| formula | case | theory | remark | result |
|---|---|---|---|---|
| H-passivated Si(001)-(2×1) with nonrebonded SB step edges | reaction GeH2(g) + H* → GeH3* (insertion in a surface bond) at a surface Si atom at a step's edge, surface cell area 4.73 nm² | transition-state theory on ωB97M-V//r²SCAN+rVV10 | not checked against measurements | log10 of the rate constant in s⁻¹ from the adsorbed state at 800 °C 10.8; log10 of the rate constant in s⁻¹ from the adsorbed state at 1000 °C 11.1 |
| Si0.5Ge0.5(100) with each Si–Ge dimer capped by OH at Si and H at Ge, alternating sides along the row | etch step (*Ge)(*GeH)(*Si)Si(OH) + HF(g) + HF(g) → (*Ge)(*GeH)SiF(OH) + *SiH + HF(g) (HF breaking the Si-Si back bond, with a second HF as the proton's relay), Si site with initial bond lengths Si–O 1.66 Å, Si–Si 2.36 Å, Si–Ge 2.40 and 2.47 Å, cleavage of the 2.36 Å bond, 1.22 nm² surface cell | transition-state theory on r²SCAN+rVV10 | this method missed its lab check on barriers; one random arrangement of the alloy | log10 of the rate constant in s⁻¹ for reaction from the adsorbed state at 25 °C -9.7; log10 of the rate constant in s⁻¹ for reaction from the adsorbed state at 250 °C -0.1; log10 of the rate constant in s⁻¹ for reaction from the adsorbed state at 600 °C 5.1 |
| α-cristobalite SiO2(101) with 4.9 Q3 silanols (single Si-OH) per nm² | reaction O-SiH3* + H2O → O-SiH2(OH)* + H2 (co-reactant's ligand exchange; following O-H* + SiH3(NiPr2) → O-SiH3* + HNiPr2; the grafted Si is bonded to one O of the surface), surface cell area 1.63 nm² | transition-state theory on ωB97M-V//r²SCAN+rVV10 | r2SCAN+rVV10 missed its lab check on barriers | log10 of the rate constant in s⁻¹ from the adsorbed state at 300 °C -1.4; log10 of the rate constant in s⁻¹ from the adsorbed state at 400 °C 0.3 |
| β-Si3N4(0001) bearing 6.0 NH2 groups and 6.0 NH groups per nm² | reaction N-H* + N-Si(SiCl3)Cl2* → (N)2Si(SiCl3)Cl* + HCl (later ligand exchange; following N-H* + Si2Cl6 → N-Si(SiCl3)Cl2* + HCl; the grafted Si is bonded to one NH of the surface; SiCl3 = trichlorosilyl), surface cell area 1.50 nm² | transition-state theory on rev-vdW-DF2//r²SCAN+rVV10 | r2SCAN+rVV10 missed its lab check on barriers; may be largely strain; the products lie above the transition state; the saddle may be that of another motion | log10 of the rate constant in s⁻¹ at 100 °C -5.5; log10 of the rate constant in s⁻¹ at 200 °C -1.4; log10 of the rate constant in s⁻¹ at 300 °C 1.4; log10 of the rate constant in s⁻¹ at 400 °C 3.3 |
| clean Ge(001)-(2×1) under +1.5% biaxial strain | reaction BH3(g) → BH2* + H* (dissociative adsorption) at the two atoms of one dimer (bare Ge and bare Ge), surface cell area 2.64 nm² | transition-state theory on r²SCAN+rVV10 | this method missed its lab check on barriers | log10 of the rate constant in s⁻¹ from the adsorbed state at 300 °C 12.0; log10 of the rate constant in s⁻¹ from the adsorbed state at 400 °C 12.2 |
| amorphous InGaZnO4 with 6.9 OH per nm² | reaction O-H* + SiCl4 → O-SiCl3* + HCl (first ligand exchange), 1.16 nm² cell | transition-state theory on HSE06-D3(BJ)//r²SCAN+rVV10 | r2SCAN+rVV10 missed its lab check on barriers; a higher saddle may lie on the way; one patch of a glass that a learned potential made | log10 of the rate constant (s⁻¹) for reaction from the adsorbed state at 100 °C 7.7; log10 of the rate constant (s⁻¹) for reaction from the adsorbed state at 200 °C 9.0; log10 of the rate constant (s⁻¹) for reaction from the adsorbed state at 300 °C 9.9; log10 of the rate constant (s⁻¹) for reaction from the adsorbed state at 400 °C 10.4 |